Calculated properties

| compound | space group | method | shear modulus [GPa] | E-modulus [GPa] |
|---|---|---|---|---|
| In2Te3 | Imm2 | DFT (r2SCAN) | 12 | 30 |